Computed values

[r²SCAN] Al1 Cu1 I4 in I-4: static εr = 5.2
[r²SCAN] Li6Br2I3Cl in P1: static εr = 5.0
[GGA-PBEsol] C1 N4 Si2 in Aea2, (001) biaxial strain, ε∥ = +1%, ε⊥ = 0: static εr = 6.6
[GGA-PBEsol] MgSnHg2S4 in I-42m: static εr = 18.0